LAK on r2SCAN geometries predicts that an O atom (bonded to 1 In, 1 Ga and 2 Zn; 3.79 Å from the defect) at an O vacancy holding two H (charge +2; as one H on metal and a hydroxyl; the missing O was bonded to 1 Ga and 3 Zn; nearest metals Ga at 1.7 Å, Zn at 2.1 Å, Zn at 2.2 Å, Zn at 2.7 Å and Ga at 3.0 Å) in amorphous In-Ga-Zn-O (In:Ga:Zn = 1:3:2) (remark: such values missed their lab check; a learned potential made the glass; includes a lasting rearrangement of the glass) has an oxygen-17 quadrupolar coupling C_Q of -1.44 MHz. r2SCAN predicts that an O atom (bonded to 5 Zn; 3.95 Å from the defect) at interstitial H (charge +1; as a hydroxyl; nearest metals Zn at 2.3 Å, Ga at 2.4 Å, Zn at 2.8 Å, In at 3.0 Å and Ga at 3.1 Å) in amorphous InGaZnO₄ (remark: such values missed their lab check; a learned potential made the glass; the structure isn't a minimum in HSE06; includes a lasting rearrangement of the glass; the sign means little, as η is near 1) has an oxygen-17 quadrupolar coupling C_Q of 1.35 MHz and a quadrupolar asymmetry of 0.98.